First-principles data

PET-MAD-S 1.6 (machine-learned potential) predicts that Ge substituting for Si in chalcopyrite ZnSiP2 (space group I-42d) (1 in 8) has a substitution energy of 0.46 eV.